formula, space group, system, theory, remark, result
ZnSiN2, P3m1, -, PBEsol, doubtful, formation energy per atom -0.6 eV/atom
cubic CoCuAl (1 1 0), F4̄3m, d_slab = 5.9 Å, PBE, doubtful, work function φ 4.4 eV
rhombohedral La₅YO₉, R3, "substitutional phosphorus impurity at the oxygen site (PO) (site 2 of 5), 1 in every 18 substituted", PBE, -, ΔE_sub 7.6 eV
tetragonal TaSiAs (1 0 0), P4/nmm, d_slab = 5.2 Å, r²SCAN, -, surface energy 2.1 J m⁻²
monoclinic Sc₅InN₆ (1 0 0), C2/m, d_slab = 13.7 Å, PBE, -, EA 3.5 eV
orthorhombic Ta₂NbGe₄Si₂ (0 0 1), C222, d_slab = 20.0 Å, PBEsol, -, electronic density of states near the Fermi level (within about 0.2 eV) 0.582 states/eV per atom
cubic Co₃NiSi₈, Pm3̄m, -, LDA, -, electronic density of states near the Fermi level (within about 0.4 eV) 0.282 states/eV per atom
rhombohedral CrF₃, R3̄c, "neutral interstitial chromium (Crᵢ), 32-site supercell", r²SCAN, -, calculated gap between the highest occupied and lowest unoccupied levels 0.000 eV